crystal; system; method; remark; result
carbon migration along a Σ5 [001](210) symmetric tilt grain boundary of bcc-W; -; RPBE; the same calculation in r2SCAN missed its lab check; carbon interstitial migration energy in the [1-20] direction 1.87 eV
C diffusion along the Σ5 (001) twist grain boundary in fcc Cu; -; RPBE; "the same calculation in r2SCAN missed its lab check; may depend on the cell's width"; carbon interstitial migration energy in the [-130] direction 0.60 eV
C diffusion along the coincidence interface of Ir(111) with Ta-terminated WC-type TaN(0001); matched at 16:13 surface cells, rotated by 13.9°, TaN strained by 2.7% and 2.7%; RPBE; "the same calculation in r2SCAN missed its lab check; an idealized interface"; "carbon interstitial migration energy in the [-101] direction 2.48 eV; carbon interstitial migration energy in the [1-21] direction 2.48 eV"
GB diffusion of C in fcc Ir, Σ9 (114)[1-10] symmetric tilt boundary; -; r2SCAN meta-GGA; this method missed its lab check; "carbon interstitial migration energy in the [1-10] direction 0.77 eV; carbon interstitial migration energy in the [22-1] direction 2.33 eV"